Simulation summary

[rev-vdW-DF2] interstitial S in the subsurface of Si-terminated ZrSi2(021), c < a < b setting, S coverage 1.6 nm⁻², lowest-energy site at depth ≤ 2.58 Å (remark: metastable, as a structure with a displaced host atom lies over 1 eV lower): height of S above the clean surface's top atoms = -2.58 Å, distance from S to the nearest Si = 2.10 Å, distance from S to the nearest Zr = 2.37 Å, Bader charge of S = -1.42 e
[rev-vdW-DF2] subsurface interstitial S under the Si-terminated NiSi2(111) surface, 2.0 S atoms/nm², most stable site 2.58 to 5.16 Å deep (remark: a whole plane shifted sideways, so it may depend on the slab's size): height of S above the clean surface's top atoms = -4.85 Å, distance from S to the nearest Ni = 2.09 Å, distance from S to the nearest Si = 2.12 Å, Bader charge of S = -1.25 e